Calculated properties

At the r2SCAN molecular dynamics level, the recoil ejection of Al from the surface of initially bare Al(100), then modified (added F: 12.6 per nm²) (kick along the outward normal to the Al atom, which has 6 Al-F and 2 Al-Al bonds to the surface and lies 1.16 Å below the highest atom, 1.27 nm² cell at 0 K) (remark: this method missed its lab check on differences between elements' cohesive energies; it probably has to squeeze past another atom; from the kinematics of one elastic head-on hit from behind, so not a sputtering threshold) shows a binary-collision lower limit on the He ion energy needed for the threshold recoil of 28.4 eV, a binary-collision lower limit on the Ne ion energy needed for the threshold recoil of 13.0 eV, a binary-collision lower limit on the Ar ion energy needed for the threshold recoil of 13.3 eV, a binary-collision lower limit on the Kr ion energy needed for the threshold recoil of 17.3 eV, a binary-collision lower limit on the Xe ion energy needed for the threshold recoil of 22.6 eV and a threshold electron energy for knock-on ejection of 138 keV.
According to r2SCAN molecular dynamics, the recoil ejection of F from the surface of H-terminated Si(110) (one H per surface Si) after addition of 4.8 HF per nm² (topmost F, bonded to 1 surface Si atom, initial velocity along the outward normal, 1.25 nm² supercell, T = 0 K) (remark: this method missed its lab check on differences between elements' cohesive energies; from the kinematics of one elastic head-on hit from behind, so not a sputtering threshold) has a binary-collision lower limit on the He ion energy needed for the threshold recoil of 14.1 eV, a binary-collision lower limit on the Ne ion energy needed for the threshold recoil of 8.14 eV, a binary-collision lower limit on the Ar ion energy needed for the threshold recoil of 9.30 eV, a binary-collision lower limit on the Kr ion energy needed for the threshold recoil of 13.5 eV, a binary-collision lower limit on the Xe ion energy needed for the threshold recoil of 18.4 eV and a threshold electron energy for knock-on ejection of 66.1 keV.
At the r2SCAN molecular dynamics level, the recoil ejection of Si from the surface of bare Si0.5Ge0.5(100)-p(2×2) with asymmetric dimers (kick along the outward normal to the Si atom, which has 3 Si-Ge and 1 Si-Si bonds to the surface and lies 1.55 Å below the highest atom, 1.22 nm² cell at 0 K) (remark: not checked against measurements; it probably has to squeeze past another atom; from the kinematics of one elastic head-on hit from behind, so not a sputtering threshold) shows a binary-collision lower limit on the He ion energy needed for the threshold recoil of 21.6 eV, a binary-collision lower limit on the Ne ion energy needed for the threshold recoil of 9.69 eV, a binary-collision lower limit on the Ar ion energy needed for the threshold recoil of 9.73 eV, a binary-collision lower limit on the Kr ion energy needed for the threshold recoil of 12.5 eV, a binary-collision lower limit on the Xe ion energy needed for the threshold recoil of 16.2 eV and a threshold electron energy for knock-on ejection of 109 keV.
At the r2SCAN molecular dynamics level, the recoil ejection of H from the surface of hydroxylated β-Ga2O3(010), with 5.8 terminal OH and 5.8 bridging OH per nm² (kick along the outward normal to the H atom, which has 1 H-O bond to the surface and is outermost, 1.37 nm² cell at 0 K) (remark: not checked against measurements; from the kinematics of one elastic head-on hit from behind, so not a sputtering threshold) shows a binary-collision lower limit on the He ion energy needed for the threshold recoil of 8.64 eV, a binary-collision lower limit on the Ne ion energy needed for the threshold recoil of 30.6 eV, a binary-collision lower limit on the Ar ion energy needed for the threshold recoil of 57.8 eV, a binary-collision lower limit on the Kr ion energy needed for the threshold recoil of 118 eV, a binary-collision lower limit on the Xe ion energy needed for the threshold recoil of 184 eV and a threshold electron energy for knock-on ejection of 2.55 keV.
At the r2SCAN molecular dynamics level, the recoil ejection of S from the surface of S/Mo(110) at a coverage of 3.6 atoms/nm² (outermost S atom with 4 S-Mo bonds to the surface, recoil along the outward surface normal, 0.84 nm² cell, 0 K) (remark: this method missed its lab check on differences between elements' cohesive energies; from the kinematics of one elastic head-on hit from behind, so not a sputtering threshold) shows a binary-collision lower limit on the He ion energy needed for the threshold recoil of 17.4 eV, a binary-collision lower limit on the Ne ion energy needed for the threshold recoil of 7.25 eV, a binary-collision lower limit on the Ar ion energy needed for the threshold recoil of 6.96 eV, a binary-collision lower limit on the Kr ion energy needed for the threshold recoil of 8.59 eV, a binary-collision lower limit on the Xe ion energy needed for the threshold recoil of 10.9 eV and a threshold electron energy for knock-on ejection of 92.1 keV.
According to r2SCAN molecular dynamics, the recoil ejection of Ag from the surface of bare Ag(100) slab (outward normal kick, outermost Ag site with 8 Ag-Ag bonds to the surface, 1.33 nm² surface cell at 0 K) (remark: this method missed its lab check on differences between elements' cohesive energies; from the kinematics of one elastic head-on hit from behind, so not a sputtering threshold) has a binary-collision lower limit on the He ion energy needed for the threshold recoil of 26.6 eV, a binary-collision lower limit on the Ne ion energy needed for the threshold recoil of 6.92 eV, a binary-collision lower limit on the Ar ion energy needed for the threshold recoil of 4.66 eV, a binary-collision lower limit on the Kr ion energy needed for the threshold recoil of 3.74 eV, a binary-collision lower limit on the Xe ion energy needed for the threshold recoil of 3.71 eV and a threshold electron energy for knock-on ejection of 157 keV.
According to r2SCAN molecular dynamics, the recoil ejection of O from the surface of clean MgO(100) after replacing O with 2 F at 11.4 nm⁻² (O atom 2.09 Å below the topmost atom, with 4 O-Mg bonds to the surface, recoil along the outward surface normal, 1.41 nm² cell, 0 K) (remark: not checked against measurements; it probably has to squeeze past another atom; from the kinematics of one elastic head-on hit from behind, so not a sputtering threshold) has a binary-collision lower limit on the He ion energy needed for the threshold recoil of 21.3 eV, a binary-collision lower limit on the Ne ion energy needed for the threshold recoil of 13.8 eV, a binary-collision lower limit on the Ar ion energy needed for the threshold recoil of 16.7 eV, a binary-collision lower limit on the Kr ion energy needed for the threshold recoil of 25.3 eV, a binary-collision lower limit on the Xe ion energy needed for the threshold recoil of 35.2 eV and a threshold electron energy for knock-on ejection of 91.1 keV.
At the r2SCAN molecular dynamics level, the recoil ejection of Cl from the surface of pristine Ge(100) in the p(2×2) buckled-dimer reconstruction after an uptake of 4.7 Cl atoms nm⁻² (topmost Cl, bonded to 1 surface Ge atom, initial velocity along the outward normal, 1.28 nm² supercell, T = 0 K) (remark: this method missed its lab check on differences between elements' cohesive energies; from the kinematics of one elastic head-on hit from behind, so not a sputtering threshold) shows a binary-collision lower limit on the He ion energy needed for the threshold recoil of 10.9 eV, a binary-collision lower limit on the Ne ion energy needed for the threshold recoil of 4.30 eV, a binary-collision lower limit on the Ar ion energy needed for the threshold recoil of 3.99 eV, a binary-collision lower limit on the Kr ion energy needed for the threshold recoil of 4.76 eV, a binary-collision lower limit on the Xe ion energy needed for the threshold recoil of 5.94 eV and a threshold electron energy for knock-on ejection of 60.6 keV.
According to r2SCAN molecular dynamics, the recoil ejection of F from the surface of fluorinated (-111) surface of monoclinic HfO2 with 18.3 fluorine atoms per square nanometer (outermost F atom held by 1 F-Hf bond to the surface, recoil direction 50° from the outward normal with random open azimuth, 1.31 nm² cell, 0 K) (remark: not checked against measurements; a weaker kick sends it skimming sideways, and might free it in the end; from the kinematics of one elastic head-on hit from behind, so not a sputtering threshold) has a binary-collision lower limit on the He ion energy needed for the threshold recoil of 18.6 eV, a binary-collision lower limit on the Ne ion energy needed for the threshold recoil of 10.7 eV, a binary-collision lower limit on the Ar ion energy needed for the threshold recoil of 12.2 eV, a binary-collision lower limit on the Kr ion energy needed for the threshold recoil of 17.7 eV, a binary-collision lower limit on the Xe ion energy needed for the threshold recoil of 24.2 eV and a threshold electron energy for knock-on ejection of 85.3 keV.
At the r2SCAN molecular dynamics level, the recoil ejection of Hf from the surface of bare HfN(100) surface (Hf atom 0.14 Å below the topmost atom, with 5 Hf-N bonds to the surface, recoil along the outward surface normal, 0.82 nm² cell, 0 K) (remark: not checked against measurements; from the kinematics of one elastic head-on hit from behind, so not a sputtering threshold) shows a binary-collision lower limit on the He ion energy needed for the threshold recoil of 117 eV, a binary-collision lower limit on the Ne ion energy needed for the threshold recoil of 27.4 eV, a binary-collision lower limit on the Ar ion energy needed for the threshold recoil of 16.7 eV, a binary-collision lower limit on the Kr ion energy needed for the threshold recoil of 11.5 eV, a binary-collision lower limit on the Xe ion energy needed for the threshold recoil of 10.2 eV and a threshold electron energy for knock-on ejection of 535 keV.